r2SCAN gives an In atom (with a share of the trapped electrons; neighbours O at 2.11, 2.11 and 2.17 Å; nearest metal Ga at 2.68 Å; 1.59 Å from the defect) at an O vacancy (charge 0; the missing O was bonded to 1 In and 2 Ga; nearest metals In at 1.6 Å, Ga at 1.6 Å, Ga at 2.5 Å, Ga at 3.3 Å and Ga at 3.6 Å) in a-InGaZnO4 at a low density of 4.75 g/cm³ (remark: not checked against measurements; a learned potential made the glass; includes a lasting rearrangement of the glass; with the core hole its sign may differ) an In 1s binding energy shift in the initial-state approximation, relative to the In mean in the pristine film of 0.01 eV and an initial-state contribution to the In 1s binding energy shift, referenced to the same atom with no defect present of -0.42 eV.